[MEAM (force field)] Mn3CoNi12 [P4/mmm, no. 123]: bulk modulus K = 180 GPa
[DFT-PBEsol] tin [P4_32_12, no. 96]: bulk modulus K = 38 GPa [experiment: Sn (I41/amd): bulk modulus 53 GPa]
[MACE-MPA-0 (machine-learned potential)] Ir3NiSi2 [Ibam, no. 72]: bulk modulus K = 202 GPa
[DFT-PBEsol] Ti5Cd3 [Cmmm, no. 65]: bulk modulus K = 109 GPa
[PET-OMat-S+D3(BJ) (machine-learned potential)] In2Ga5P7 [R3m, no. 160]: bulk modulus K = 75 GPa
[DFT-PBEsol] HT-TiPtGe [Pnma, no. 62]: bulk modulus K = 189 GPa
[DFT-r2SCAN] ZrRuCoGe [F-43m, no. 216]: bulk modulus K = 191 GPa
[SevenNet-l3i5 (machine-learned potential)] Ta6MoW4Fe [Imm2, no. 44]: bulk modulus K = 244 GPa
[MACE-MPA-0 (machine-learned potential)] TaNb2W4Cu [R-3m, no. 166]: bulk modulus K = 257 GPa
[DFT-r2SCAN] HfZrPd12In2 [I4/mmm, no. 139]: bulk modulus K = 172 GPa
[PET-OMat-S (machine-learned potential)] V2Ta4C3N3 [P3m1, no. 156], in the V2W4C3N3 lattice: bulk modulus K = 379 GPa
[PET-MAD-S 1.6 (machine-learned potential)] Sr2CN2H2 [P-3m1, no. 164]: bulk modulus K = 48 GPa
[DFT-HSE06] Ta3Pd [Cmmm, no. 65]: bulk modulus K = 209 GPa
[MACE-MPA-0+D3(BJ) (machine-learned potential)] RbTlHg2Sb2 [P-3m1, no. 164]: bulk modulus K = 27 GPa
[PET-OMAD-S+D3(BJ) (machine-learned potential)] MgZn3Se3Te [P3m1, no. 156]: bulk modulus K = 58 GPa
[DFT-r2SCAN] KScSSe [R3m, no. 160]: bulk modulus K = 49 GPa
[MACE-MPA-0 (machine-learned potential)] Mn2Ir3Zn [P4/mmm, no. 123] (remark: not the ground state): bulk modulus K = 192 GPa
[vdW-DF2] TaNbW2 [Fm-3m, no. 225]: bulk modulus K = 215 GPa
[DFT-r2SCAN] hafnium silicon selenide [P4/nmm, no. 129] (remark: doubtful: it relaxed to a cell whose proportions differ from the given one's by over 8%): bulk modulus K = 52 GPa
[DFT-PBEsol] BeHg5Te6 [P3m1, no. 156]: bulk modulus K = 43 GPa
[DFT-HSE06] MgY2 [I4/mmm, no. 139]: bulk modulus K = 43 GPa
[DFT-PBEsol] W2RuNi [P4/mmm, no. 123]: bulk modulus K = 310 GPa
[MACE-MPA-0 (machine-learned potential)] TiPt4Cu [F-43m, no. 216]: bulk modulus K = 204 GPa
[HSEsol] BaPt3Cu2 [P6/mmm, no. 191]: bulk modulus K = 145 GPa